Formula; Space group; Method; Theoretical Eg^dir [eV]
PtSnTe; P213; HSE06; 0.52
Mg2Hg2OF6; #227; HSE06; 2.93